Simulation summary

- Al$_4$NP$_2$As (space group #25), neutral vacancy on the nitrogen sublattice, simulation box of 32 atoms: vdW-DF total spin magnetic moment of the cell 0.998 μB, maximum local spin moment 0.147 μB
- vanadium monoselenide (VSe) (space group #63), niobium-on-vanadium substitution, sublattice concentration 1/16: LDA (remark: doubtful) total spin magnetic moment of the cell 0.411 μB, maximum local spin moment 2.139 μB